At the DFT-PBE level, a (110)-oriented surface of cubic TiH<sub>2</sub> (4.7 Å thick) shows a height difference between the highest and lowest nuclei in the film of 3.284 angstrom and a min. internuclear distance of 1.794 angstrom.